## carbon [Fd3̄m, cubic], point defect Zn_C, charge -1, spin 1/2, about C3v symmetry, nucleus: C with 4 C at 1.51 to 1.56 Å, 4.15 Å from the atom with the most spin, mean of 3 alike
PBEsol on HSE06 geometries results
remark: a mean over unlike nuclei or directions
carbon-13 contact hyperfine coupling: 3.70 MHz
dipolar ¹³C hyperfine coupling constant T (A∥ = a_iso + 2T): 2.07 MHz
spin density integrated over the atom's Voronoi cell: 0.016 electrons